At the transition-state theory on optB88-vdW//r2SCAN+rVV10 level, tetrakis(dimethylamido)hafnium adsorbed on a full inhibitor layer of (dimethylamino)trimethylsilane (bound by SiMe3(NMe2) → SiC3H9* + C2H6N*; 1.1 per nm²) on Mo(110) with a (2×1) overlayer of 0.5 ML O in threefold hollow sites (cell footprint 1.82 nm²) (remark: not checked against measurements; it binds more strongly between the inhibitors; rates may be too high at low temperature; with estimated vibrations) shows an Arrhenius activation energy of molecular desorption at 250 °C of 0.94 eV, a log10 of the molecular desorption rate constant in s⁻¹ at 150 °C of 7.9, a log10 of the molecular desorption rate constant in s⁻¹ at 250 °C of 10.1 and a log10 of the molecular desorption rate constant in s⁻¹ at 350 °C of 11.5.
According to rev-vdW-DF2//r2SCAN+rVV10, the reaction O-H* + Ru(EtCp)2 → O-Ru(EtCp)* + EtCpH (Ru(EtCp)2 = bis(ethylcyclopentadienyl)ruthenium) at a full inhibitor layer of (dimethylamino)trimethylsilane (bound by SiMe3(NMe2) + H* → SiC3H9* + C2H7N; 2.3 per nm²), less one molecule per cell, on rutile SnO2(110) with 4.7 nm⁻² terminal OH and 4.7 nm⁻² bridging OH (cell footprint 1.29 nm²) (remark: not checked against measurements; sensitive to the slab's thickness) has a reaction energy to the adsorbed products, relative to the separated reactants of 0.49 eV and a ΔE_rxn (separated reactants → separated products) of 2.00 eV.
According to transition-state theory on r2SCAN+rVV10, the reaction MoCl5 → MoCl5* (between the inhibitors) at a full inhibitor layer of 1,2-ethanedithiol (bound by ethanedithiol → C2H5S2* + ½ H2; 3.4 per nm²) on bare TiN(100) (1.78 nm² cell, gas at 10 Pa) (remark: not checked against measurements; from a constrained structure, not a true saddle; its electronic state is in doubt; the adsorbed precursor is ionized, so this holds only at about one per cell; the inhibitors move aside, over an unknown barrier; the reference layer relaxed to a lower form; the top may be a constrained point on the way into the layer; with estimated vibrations) has a log10 of the frequency factor for reaction of the adsorbed molecule in s⁻¹ at 400 °C of 11.2 and a log10 k_fwd (k_fwd in s⁻¹, adsorbed reactant) at 400 °C of 8.5.
According to transition-state theory on r2SCAN+rVV10, the reaction C2H3O2* → CH3* + CO2 at a full inhibitor layer of acetic acid (bound by AcOH → C2H3O2* + ½ H2; 5.2 per nm²) on distorted cubic TaN(100), bare (cell footprint 1.54 nm²) (remark: this method missed its lab check on layers' densities and losses; a structure isn't fully relaxed; the ideal slab's distortion is peculiar to this cell; with estimated vibrations) has an Arrhenius activation energy for product desorption into the gas phase at 250 °C of 0.69 eV, a log10 of the attempt frequency for desorption of the volatile product in s⁻¹ at 250 °C of 15.9 and a log10 of the desorption rate constant of the gaseous product in s⁻¹ at 250 °C of 9.3.
According to transition-state theory on rev-vdW-DF2//r2SCAN+rVV10, the reaction O-H* + Hf(NMe2)4 → O-Hf(NMe2)3* + HNMe2 (Hf(NMe2)4 = tetrakis(dimethylamido)hafnium) at a full inhibitor layer of (dimethylamino)trimethylsilane (bound by SiMe3(NMe2) + H* → SiC3H9* + C2H7N; 2.5 per nm²) on a-Si2N2O with mixed termination (1.7 NH2 + 3.4 OH + 3.4 NH per nm²) (A = 1.18 nm², P = 10 Pa) (remark: not checked against measurements; from a constrained structure, not a true saddle; its edge-sharing tetrahedra may be unusually reactive; one patch of a glass that a learned potential made; the final products' energy is unknown; the slab has a lower form; with estimated vibrations) has a lg(r_net / s⁻¹) per site, competing pathways excluded, T = 150 °C of -56.6, a lg(r_net / s⁻¹) per site, competing pathways excluded, T = 250 °C of -47.5 and a lg(r_net / s⁻¹) per site, competing pathways excluded, T = 350 °C of -41.4.
At the transition-state theory on r2SCAN+rVV10 level, Mo(CO)6 adsorbed on surface-chlorinated (-111)-oriented monoclinic HfO2 carrying 2.3 terminally bound and 6.9 bridge-bonded Cl per nm² (A = 1.31 nm², P = 10 Pa) (remark: not checked against measurements; includes the strain of a crowded layer) shows a log10 of the equilibrium fractional coverage by the intact molecule at 250 °C, ignoring reactions of -9.0.
At the r2SCAN+rVV10 level, bis(ethylcyclopentadienyl)ruthenium adsorbed on a full inhibitor layer of benzoic acid (bound by PhCOOH + OH* → C7H5O2* + H2O; 3.4 per nm²), less one molecule per cell, on amorphous SiO2 with 4.1 OH/nm² (cell footprint 1.45 nm²) (remark: one patch of a glass that a learned potential made; the slab has a lower form) shows a nearest-neighbor distance from the molecule's H to surface Si of 2.89 Å, a h(Ru) of the precursor above the uppermost heavy atom of the unperturbed layer of -0.5 Å and a Q_Bader(adsorbate) of 0.01 e.
According to transition-state theory on r2SCAN+rVV10, the reaction [C4H9S]* + Al(iBu)3 → iBu* + [C4H9S]Al(iBu)2 (Al(iBu)3 = triisobutylaluminium) at a full inhibitor layer of butanethiol (bound by BuSH → C4H9S* + ½ H2; 6.1 per nm²), less one molecule per cell, on clean W(110) surface (A = 1.48 nm², P = 10 Pa) (remark: not checked against measurements; from a constrained structure, not a true saddle; the reference layer relaxed to a lower form; with estimated vibrations) has a log10 of the frequency factor for reaction of the adsorbed molecule in s⁻¹ at 250 °C of 11.8 and a log10 k_fwd (k_fwd in s⁻¹, adsorbed reactant) at 250 °C of -28.5.
At the transition-state theory on r2SCAN+rVV10 level, the reaction HfCp2Me2 → C12H15Hf* + H* (by C-H scission; HfCp2Me2 = bis(cyclopentadienyl)dimethylhafnium) at a full inhibitor layer of (dimethylamino)trimethylsilane (bound by SiMe3(NMe2) → SiC5H14N* + ½ H2; 1.9 per nm²) on bare Ru(0001) (1.57 nm² cell, gas at 10 Pa) (remark: not checked against measurements; the inhibitors move aside, over an unknown barrier; with estimated vibrations) shows an Arrhenius activation energy referenced to the adsorbed state at 250 °C of 0.22 eV, a log10 of the frequency factor for reaction of the adsorbed molecule in s⁻¹ at 250 °C of 10.6, a log10 k_fwd (k_fwd in s⁻¹, adsorbed reactant) at 250 °C of 8.5, a log10 k_r (reverse reaction, k_r in s⁻¹) at 250 °C of 2.8 and a log10 of the reaction probability per surface collision at 250 °C of -4.4.
At the r2SCAN+rVV10 level, the reaction C6H6N* + H2 → aniline + H* at a full inhibitor layer of aniline (bound by aniline + OH* → C6H6N* + H2O; 3.8 per nm²) on disordered RuO2 layer on Ru(0001), with 3.8 OH per nm² (a model of ruthenium's native oxide) (cell footprint 1.57 nm²) (remark: this method missed its lab check on layers' densities and losses; its electronic state is in doubt; one patch of a glass that a learned potential made) shows an activation barrier relative to the adsorbed state of 0.43 eV, an E_TS relative to the separated reactants of 0.38 eV, a ΔE_rxn (separated reactants → separated products) of 0.75 eV and an E_des of the gaseous product of 2.01 eV.
According to transition-state theory on rev-vdW-DF2//r2SCAN+rVV10, the reaction [C4H9S]* + Hf(NMe2)4 → NMe2* + [C4H9S]Hf(NMe2)3 (Hf(NMe2)4 = tetrakis(dimethylamido)hafnium) at a full inhibitor layer of butanethiol (bound by BuSH → C4H9S* + H*; 3.6 per nm²) on bare Si-Co-Si-terminated CoSi2(111) surface (A = 1.10 nm², P = 10 Pa) (remark: not checked against measurements; a higher saddle may lie on the way; from a constrained structure, not a true saddle; the true top may be higher; with estimated vibrations) has a log10 k_fwd (k_fwd in s⁻¹, adsorbed reactant) at 250 °C of -28.0.
At the rev-vdW-DF2//r2SCAN+rVV10 level, the reaction Mo(C6H6)* + H2 → Mo(H2)* + C6H6 (with the co-reactant's H-H bond parted) on a-TiO2 surface (4.1 OH·nm⁻²) after conversion of Mo(C6H6)2 to Mo(C6H6)* with C6H6 evolution (cell footprint 1.46 nm²) (remark: not checked against measurements; a lower path may exist; a spin crossing wasn't calculated; one patch of a glass that a learned potential made; the precursor's own reaction is doubtful) shows an activation barrier relative to the adsorbed state of 1.17 eV and an E_TS relative to the separated reactants of 0.56 eV.
At the transition-state theory on rev-vdW-DF2//r2SCAN+rVV10 level, the reaction NH2* + APTES → C9H22NO3Si* + NH3 (APTES = (3-aminopropyl)triethoxysilane) on amorphous Si3N4 with 4.3 NH2 and 4.3 NH per 100 Å² of surface (A = 1.16 nm², P = 10 Pa) (remark: this method missed its lab check on sticking probabilities; a higher saddle may lie on the way; crowded by its periodic images; its edge-sharing tetrahedra may be unusually reactive; one patch of a glass that a learned potential made; the slab has a lower form) shows a lg(r_net / s⁻¹) per site, competing pathways excluded, T = 150 °C of -8.9, a lg(r_net / s⁻¹) per site, competing pathways excluded, T = 250 °C of -8.0, a lg(r_net / s⁻¹) per site, competing pathways excluded, T = 350 °C of -7.4 and a lg(r_net / s⁻¹) per site, competing pathways excluded, T = 450 °C of -6.9.
According to transition-state theory on rev-vdW-DF2//r2SCAN+rVV10, the reaction O-H* + Hf(MeCp)2Me(OMe) → O-Hf(MeCp)2Me* + MeOH (Hf(MeCp)2Me(OMe) = methoxo(methyl)bis(methylcyclopentadienyl)hafnium) on amorphous InGaZnO4 with 6.9 OH/nm² (A = 1.16 nm², P = 10 Pa) (remark: not checked against measurements; one patch of a glass that a learned potential made; the slab has a lower form; with estimated vibrations) has an Arrhenius activation energy for product desorption into the gas phase at 250 °C of 0.89 eV and a log10 of the desorption rate constant of the gaseous product in s⁻¹ at 250 °C of 8.5.
At the r2SCAN+rVV10 level, the reaction Ru(tmm)(CO)3 → Ru(tmm)(CO)2* + CO* (Ru(tmm)(CO)3 = tricarbonyl(trimethylenemethane)ruthenium) at a full inhibitor layer of 1,3-dimethylimidazol-2-ylidene (bound by IMe → C5H7N2* + ½ H2; 3.4 per nm²), less one molecule per cell, on clean Cu(111) surface (cell footprint 1.48 nm²) (remark: not checked against measurements; the inhibitors move aside, over an unknown barrier) shows a shift of the transition-state energy by the inhibitor, inhibited less uninhibited surface, each at its best site of 0.74 eV.
At the transition-state theory on r2SCAN+rVV10 level, the reaction Hf(NMe2)4 → C8H23HfN4* + H* (by C-H scission, on the surface's metal atoms; Hf(NMe2)4 = tetrakis(dimethylamido)hafnium) on clean β-Mo2N-type tetragonal W2N(001) (A = 1.46 nm², P = 10 Pa) (remark: this method missed its lab check on sticking probabilities; the slab has a lower form) shows an Arrhenius activation energy referenced to the adsorbed state at 250 °C of 0.40 eV, a log10 of the frequency factor for reaction of the adsorbed molecule in s⁻¹ at 250 °C of 13.3, a log10 k_fwd (k_fwd in s⁻¹, adsorbed reactant) at 250 °C of 9.4 and a log10 of the reaction probability per surface collision at 250 °C of 0.0.
At the r2SCAN+rVV10 level, the reaction Ru(C6H6)(chd) → Ru(C6H6)* + chd* (Ru(C6H6)(chd) = (benzene)(1,3-cyclohexadiene)ruthenium) on bare TiSi2(001) in the C54 phase (cell footprint 1.57 nm²) (remark: this method missed its lab check on barriers; from a constrained structure, not a true saddle; the slab has a lower form) shows an E_TS relative to the separated reactants of -2.22 eV.
At the transition-state theory on rev-vdW-DF2//r2SCAN+rVV10 level, the reaction O-H* + HfCl4 → O-HfCl3* + HCl at a full inhibitor layer of 3-hexyne (bound by hexyne + H* → C6H11*; 2.8 per nm²), less one molecule per cell, on wurtzite CoO(0001) with 5.7 bridging OH per nm² (a model of cobalt's native oxide) (1.40 nm² cell, gas at 10 Pa) (remark: not checked against measurements; from a constrained structure, not a true saddle; the products lie above the transition state; this method nearly closes the oxide's gap; with estimated vibrations) shows a lg(r_net / s⁻¹) per site, competing pathways excluded, T = 150 °C of 1.7, a lg(r_net / s⁻¹) per site, competing pathways excluded, T = 250 °C of 3.7 and a lg(r_net / s⁻¹) per site, competing pathways excluded, T = 350 °C of 4.0.
At the optB88-vdW//r2SCAN+rVV10 level, the reaction O-H* + Hf(NMe2)4 → O-Hf(NMe2)3* + HNMe2 (Hf(NMe2)4 = tetrakis(dimethylamido)hafnium) at a full inhibitor layer of pyridine (bound by pyridine → C5H4N* + H*; 2.0 per nm²), less one molecule per cell, on native oxide of molybdenum, modeled as amorphous MoO3 with 4.1 OH per nm² (cell footprint 1.46 nm²) (remark: not checked against measurements; a structure isn't fully relaxed; its electronic state is in doubt; one patch of a glass that a learned potential made) shows a ΔE_rxn (separated reactants → separated products) of -1.76 eV.
According to transition-state theory on r2SCAN+rVV10, the reaction Hf(NMe2)4 → C8H23HfN4* + H* (by C-H scission; Hf(NMe2)4 = tetrakis(dimethylamido)hafnium) at a full inhibitor layer of butylphosphonic acid (bound by BuPO3H2 → PC4H10O3* + ½ H2; 4.8 per nm²) on clean Pt(111) surface (A = 1.67 nm², P = 10 Pa) (remark: not checked against measurements; from a constrained structure, not a true saddle; its electronic state is in doubt; other bonds change too; the final products' energy is unknown; with estimated vibrations) has a lg(r_net / s⁻¹) per site, competing pathways excluded, T = 150 °C of -62.9, a lg(r_net / s⁻¹) per site, competing pathways excluded, T = 250 °C of -52.0 and a lg(r_net / s⁻¹) per site, competing pathways excluded, T = 350 °C of -44.6.
At the transition-state theory on rev-vdW-DF2//r2SCAN+rVV10 (no better than guessing on published processes) level, the initial uptake of tetrakis(tert-butoxo)hafnium with no inhibitor on TiN(111) having a complete layer of O at the next N positions with H on one O in three, as against amorphous HfO2 with 6.7 OH/nm² (precursor pressure at the surface 10 Pa) (remark: this method missed its lab check on sticking probabilities; first steps on ideal surfaces, not a film's selectivity; one patch of a glass that a learned potential made; this approach missed its lab check on selectivity) shows a log₁₀ of the uptake-rate ratio of oxidized TiN to HfO2 at 150 °C of -0.1, a log₁₀ of the uptake-rate ratio of oxidized TiN to HfO2 at 250 °C of -1.8 and a log₁₀ of the uptake-rate ratio of oxidized TiN to HfO2 at 350 °C of -3.3.
According to ωB97M-V//r2SCAN+rVV10, the reaction Ru(tmm)(CO)3 → RuC7H6O3* (in which the surface's O-H bond parts; Ru(tmm)(CO)3 = tricarbonyl(trimethylenemethane)ruthenium) at a full inhibitor layer of aniline (bound by aniline + OH* → C6H6N* + H2O; 3.3 per nm²), less one molecule per cell, on hydroxylated hexagonal La2O3(0001), with 10.0 OH per nm² (1.20 nm² cell) (remark: not checked against measurements; the slab has a lower form; the surface has many forms, and lower ones may exist) has an E_TS relative to the separated reactants of 0.25 eV, an activation barrier relative to the adsorbed state of 1.17 eV and a shift of the transition-state energy by the inhibitor, inhibited less uninhibited surface, each at its best site of 0.26 eV.
At the transition-state theory on HSE06-D3(BJ)//r2SCAN+rVV10 level, the reaction O-[C5H13O2Si]* + MoCl5 → O-MoCl4* + [C5H13O2Si]Cl at a full inhibitor layer of trimethoxy(propyl)silane (bound by Si(nPr)(OMe)3 + H* → SiC5H13O2* + CH4O; 1.6 per nm²) on amorphous Ta2O5 with 4.7 OH/nm² (A = 1.27 nm², P = 10 Pa) (remark: not checked against measurements; an unconfirmed saddle; one patch of a glass that a learned potential made; the slab has a lower form; with estimated vibrations) shows a log10 k_fwd (k_fwd in s⁻¹, adsorbed reactant) at 400 °C of 0.4.
According to transition-state theory on rev-vdW-DF2//r2SCAN+rVV10 (no better than guessing on published processes), the initial uptake of tetrakis(dimethylamido)hafnium with no inhibitor on W(110) (bare) versus a-HfO2 with 6.7 F nm⁻² (precursor pressure at the surface 10 Pa) (remark: this method missed its lab check on sticking probabilities; first steps on ideal surfaces, not a film's selectivity; one patch of a glass that a learned potential made; the limits are for a further step that takes 1 s or no time; the slab has a lower form; this approach missed its lab check on selectivity; uptake on W(110) may be too high; uptake on fluorinated HfO2 may be too high) has a lower limit of the log₁₀ uptake-rate ratio, W(110) to fluorinated HfO2, at 350 °C of 0.0 and an upper limit of log₁₀ of R(W(110))/R(F-passivated HfO2) at T = 350 °C of 3.3.